Crystal, Case, Functional, Remark, Result
C interstitial near the SiO2/4H-SiC(11-20) interface, "in a-SiO2, 4.6 Å from interface 2, bonded to 1 O + 1 Si for q = +2 and 1 O + 2 Si for q = -2", DFT (r2SCAN), one site in one model; includes a wider rearrangement of the stack; not converged with the cell's size; the same calculation in HSE06 missed its lab check, "effective electron correlation energy, U_eff, of the defect in charge state 0 2.02 eV; effective electron correlation energy, U_eff, of the defect in charge state -1 1.05 eV"
a-Ga2O3 with interstitial O, "site hosting a peroxide (O–O) dimer at q = 0, O neighbours Ga at 2.14 and 2.16 Å, partner O neighbours Ga at 1.84 Å", DFT (r2SCAN), "a learned potential made the glass; not checked against measurements, and a related check on crystals missed; a single hole may be bound too weakly; one site in one model; a lower form of another sort isn't counted", effective correlation energy U -0.75 eV
HfO2/GaN(0001) interface with a nearby oxygen vacancy, "GaN(000-1)/a-HfO2, N face, interface 2, 4.7 Å into a-HfO2, site coordinated by 3 Hf", hybrid DFT (HSE06), one site in one model; not converged with the cell's size; a lower structure may be missing; this method missed its lab check, "effective electron correlation energy, U_eff, of the defect in charge state +1 -0.54 eV"
a Si vacancy near the interface of SiO2 on Si(001) under 1.5% biaxial tension, "2.1 Å into the Si from interface 1, at a site bonded to 4 Si", DFT (r2SCAN), one site in one model; a lower electronic state wasn't relaxed; the defect moves or rebonds away from this site; includes a wider rearrangement of the stack; its rebonding leaves an atom further out short of a bond; the same calculation in HSE06 missed its lab check, "effective electron correlation energy, U_eff, of the defect in charge state -1 0.70 eV"
interstitial H near the interface of amorphous Al2O3 on SnO(001), "distance to interface 2 = 4.9 Å, in a-Al2O3, CN(O) = 1 at q = +1, CN(Al) = 2 at q = -1", HISS, one site in one model; its depth differs with its charge; the same calculation in HSE06 missed its lab check, "effective electron correlation energy, U_eff, of the defect in charge state 0 -2.76 eV"
Ga_Hf near the a-HfO2/a-InGaZn4O7 interface, "a-HfO2 side, 0.4 Å from interface 2, site with 7 O nearest neighbors", hybrid DFT (HSE06), one site in one model; involves a charge at which the stack's own anions bond to each other; this method missed its lab check, "effective electron correlation energy, U_eff, of the defect in charge state 0 -0.91 eV"
near-interface O vacancy at SiO2 on fully relaxed Si0.5Ge0.5(001), "a-SiO2 side, 3.1 Å from interface 1, site with 2 Si nearest neighbors", HISS, one site in one model; not converged with the cell's size; the same calculation in HSE06 missed its lab check, "effective electron correlation energy, U_eff, of the defect in charge state +1 -1.99 eV"
O vacancy near the interface of nitrided SiO2 on Si0.75Ge0.25(110) strained to Si, "a-SiO2 side, 3.4 Å from interface 1, site with 2 Si nearest neighbors", HISS, one site in one model; the same calculation in HSE06 missed its lab check, "effective electron correlation energy, U_eff, of the defect in charge state +1 -1.50 eV"
"near-interfacial V_O in an amorphous La2O3/SiO2 bilayer, both layers amorphous", "a-La2O3 side, 3.1 Å from interface 1, site with 4 La nearest neighbors", hybrid DFT (HSE06), one site in one model; a lower structure may be missing; this method missed its lab check, "effective electron correlation energy, U_eff, of the defect in charge state +1 0.33 eV"
interstitial H atom near the interface of Al2SiO5 with GaN(0001), "interface 2: Al2SiO5 on the (000-1) N-terminated face of GaN, site 5.1 Å into the GaN, bonded to 1 N at q = +1, to 3 Ga at q = -1", DFT (r2SCAN), one site in one model; the same calculation in HSE06 missed its lab check, "effective electron correlation energy, U_eff, of the defect in charge state 0 -2.26 eV"
Al_Zr near the a-ZrO2/a-Al2O3 interface, "a-ZrO2 side, 0.7 Å from interface 1, site with 7 O nearest neighbors", hybrid DFT (HSE06), one site in one model; includes a wider rearrangement of the stack; involves a charge at which the stack's own anions bond to each other; not converged with the cell's size; this method missed its lab check, "effective electron correlation energy, U_eff, of the defect in charge state 0 -1.51 eV"
N-on-O substitution near the SiO2/polar Al0.25Ga0.75N interfaces, "1.3 Å on the a-SiO2 side of interface 1, Al0.25Ga0.75N(0001) metal face, at a site bonded to 1 Ga + 2 Si", DFT (r2SCAN), one site in one model; the same calculation in HSE06 missed its lab check, "effective electron correlation energy, U_eff, of the defect in charge state 0 1.67 eV"
a-In2O3 with interstitial O, "site hosting a peroxo group at defect charge 0, one O bound to two In (2.15, 2.40 Å) and the other to three In (2.20, 2.23, 2.26 Å)", DFT (r2SCAN), "a learned potential made the glass; not checked against measurements, and a related check on crystals missed; a single hole may be bound too weakly; one site in one model; a lower form of another sort isn't counted; the holes would rather be in the valence band", effective correlation energy U -0.96 eV
"near-interfacial V_O in an amorphous HfO2/Al2O3 bilayer, both layers amorphous", "a-HfO2 side, 1.9 Å from interface 1, site with 3 Hf nearest neighbors", TASK, one site in one model; the same calculation in HSE06 missed its lab check, "effective electron correlation energy, U_eff, of the defect in charge state 0 0.13 eV; effective electron correlation energy, U_eff, of the defect in charge state -1 0.36 eV"
N_O near the a-Al2O3/a-InGaZnO4 interface, "a-Al2O3 side, 1.4 Å from interface 2, site with 3 Al nearest neighbors", HISS, one site in one model; the same calculation in HSE06 missed its lab check, "effective electron correlation energy, U_eff, of the defect in charge state 0 1.86 eV"
an N vacancy near the interface of pseudomorphic Al0.5Ga0.5N on GaN(0001), "4.2 Å into the GaN from interface 1, the Ga face, (0001), of GaN against Al0.5Ga0.5N, at a site bonded to 4 Ga", TASK, one site in one model; the same calculation in HSE06 missed its lab check, "effective electron correlation energy, U_eff, of the defect in charge state +2 -0.17 eV; effective electron correlation energy, U_eff, of the defect in charge state +1 2.81 eV; effective electron correlation energy, U_eff, of the defect in charge state 0 0.04 eV"
Zr substituting for Si near the interface of orthorhombic-phase Hf0.5Zr0.5O2(100) on amorphous SiO2, "a-SiO2 side, 1.5 Å from interface 1, site with 4 O nearest neighbors", hybrid DFT (HSE06), one site in one model; this method missed its lab check, "effective electron correlation energy, U_eff, of the defect in charge state -1 0.38 eV"
an O vacancy near the interface of amorphous Al2O3 on monolayer MoS2, "2.6 Å into the amorphous Al2O3 from interface 2, at a site bonded to 3 Al", HISS, one site in one model; a nearby site is lower; a lower state of another sort isn't counted; not converged with the cell's size; a lower structure may be missing; the same calculation in HSE06 missed its lab check, "effective electron correlation energy, U_eff, of the defect in charge state +1 0.38 eV"
O vacancy close to the o-HfO2(100)/a-SiO2 heterointerface, "site 1.8 Å deep in the orthorhombic HfO2 layer from interface 2, bound to 3 Hf atoms", TASK, one site in one model; not converged with the cell's size; the same calculation in HSE06 missed its lab check, "effective electron correlation energy, U_eff, of the defect in charge state +1 0.08 eV; effective electron correlation energy, U_eff, of the defect in charge state 0 1.18 eV; effective electron correlation energy, U_eff, of the defect in charge state -1 -0.36 eV"
"Ga-on-As substitution close to the Al2O3/In0.5Ga0.5As(001) interface, In0.5Ga0.5As cation-terminated", "interface 2: lower cation-terminated In0.5Ga0.5As(001) against Al2O3, depth in In0.5Ga0.5As: 7.9 Å, nearest neighbors of site: 2 Ga + 2 In", hybrid DFT (HSE06), one site in one model; not converged with the cell's size; this method missed its lab check, "effective electron correlation energy, U_eff, of the defect in charge state +1 0.27 eV"
interstitial H near the interface of amorphous SiO2 on monolayer MoS2, "0.4 Å into the monolayer MoS2 from interface 2, bonded to 1 O at charge +1, bonded to 1 S at charge -1", r2SCAN+rVV10, one site in one model; not converged with the cell's size; its depth differs with its charge; the same calculation in HSE06 missed its lab check, "effective electron correlation energy, U_eff, of the defect in charge state 0 0.27 eV"
near-interface O vacancy at SiO2 on fully relaxed Si0.25Ge0.75(001), "a-SiO2 side, 1.5 Å from interface 1, site with 2 Si nearest neighbors", HISS, one site in one model; not converged with the cell's size; the same calculation in HSE06 missed its lab check, "effective electron correlation energy, U_eff, of the defect in charge state +1 -1.40 eV"
single Si vacancy in the near-interface region of HfSiO4 on (001)-oriented Si, "at a depth of 4.6 Å in the Si from interface 1, between its upper (001) surface and HfSiO4, site bound to 4 Si", HISS, one site in one model; a nearby site is lower; a lower state of another sort isn't counted; not converged with the cell's size; the same calculation in HSE06 missed its lab check, "effective electron correlation energy, U_eff, of the defect in charge state +1 0.35 eV; effective electron correlation energy, U_eff, of the defect in charge state 0 0.73 eV; effective electron correlation energy, U_eff, of the defect in charge state -1 0.40 eV"